Calculated properties

Formula  Symmetry  System  Functional  Remark  Result
LiCu4Mg5S5O20F5  P-1, #2  -  r²SCAN  -  modulus of rigidity 34 GPa; E-modulus 86 GPa
Cu13O7  P-1, #2  -  r2SCAN+U+rVV10  -  bulk modulus B_0 100 GPa
W3PtCdSe12  P312, #149  (0001) slab  r2SCAN+rVV10  the crystal distorts in a learned potential  ionization energy (IE) calculated with a semilocal XC functional 5.52 eV; electron affinity (semilocal DFT) 4.93 eV
Ni6Li2O7  R-3m, #166  -  r2SCAN+U+rVV10  -  mass density 6.04 g/cc; formation energy ΔE_cp relative to the most competing phases 9 meV/atom
chalcopyrite MgGeP2  -  -  DD-RSH-CAM with spin-orbit coupling  -  calculated bandgap difference (lowest direct − fundamental, DD-RSH-CAM) 0.00 eV
AlTlO2  Pna2_1, #33  -  HSE  -  calculated lowest direct bandgap 3.65 eV; calculated E_g (with SOC) 3.42 eV
InCd4Hf4B6  P3m1, #156  -  r²SCAN  -  ΔH_f -0.6 eV/atom
Sc5Hg2B8  Immm  (001) surface  r²SCAN  -  γ_surf 0.7 J/m2